With LAK on r²SCAN geometries, we obtain for an O atom (neighbours Zn at 1.97 Å (which has 4 O), Ga at 1.99 Å (3 O), In at 2.11 Å (6 O), In at 2.43 Å (6 O); 3.01 Å from the defect) at an O vacancy (charge +1; the missing O was bonded to 3 Ga; nearest metals Ga at 1.7 Å, Ga at 2.7 Å, Ga at 3.2 Å, Zn at 3.3 Å and Zn at 3.4 Å) in amorphous mixed oxide of indium, gallium and zinc in the atomic proportions 1:2:1 (remark: a learned potential made the glass; this form is never the stable one in HSE06) a s-orbital spin population in the atom's PAW sphere of 0.010 electrons and an atomic p spin population (PAW sphere) of 0.048 electrons.

Calculations on an O atom (neighbours Ga at 1.85 Å (which has 4 O), Zn at 1.95 Å (4 O), Zn at 2.09 Å (4 O); H at 1.96 Å; 1.96 Å from the defect) at interstitial H (charge 0; as H on metal; nearest metals Zn at 1.7 Å, Ga at 2.4 Å, In at 2.7 Å, Zn at 2.8 Å and Ga at 2.9 Å) in amorphous InGaZnO4 with LAK on r²SCAN geometries (remark: a learned potential made the glass; the structure isn't a minimum in HSE06; this form is never the stable one in HSE06) yield a s-orbital spin population in the atom's PAW sphere of 0.008 electrons and an atomic p spin population (PAW sphere) of 0.134 electrons.

With r²SCAN, we obtain for a Zn atom (neighbours O at 1.92, 1.98, 2.05 and 2.17 Å; nearest metal Ga at 2.82 Å; 2.34 Å from the defect) at an O vacancy holding one H (charge 0; as H on metal; the missing O was bonded to 1 Ga and 2 Zn; nearest metals Ga at 1.6 Å, Zn at 1.7 Å, Zn at 2.3 Å, Ga at 3.2 Å and Ga at 3.4 Å) in amorphous Ga-Zn-O with Ga:Zn = 1:1 (remark: a learned potential made the glass; this form is never the stable one in HSE06) a s-orbital spin population in the atom's PAW sphere of -0.001 electrons, an atomic p spin population (PAW sphere) of 0.000 electrons and a n_d↑ − n_d↓ in the atom's PAW sphere of 0.004 electrons.

Calculations on a Ga atom (neighbours O at 1.86, 1.90, 1.92, 1.98 and 2.07 Å; nearest metal Ga at 2.87 Å; 4.14 Å from the defect) at an O vacancy (charge +1; the missing O was bonded to 1 In and 2 Ga; nearest metals Ga at 1.5 Å, Ga at 2.1 Å, In at 2.2 Å, Ga at 3.4 Å and Ga at 3.4 Å) in amorphous In-Ga-O with In:Ga = 1:2 with HSE06 on r²SCAN geometries (remark: a learned potential made the glass; this form is never the stable one in HSE06) yield a s-orbital spin population in the atom's PAW sphere of 0.001 electrons, an atomic p spin population (PAW sphere) of 0.001 electrons and a n_d↑ − n_d↓ in the atom's PAW sphere of 0.001 electrons.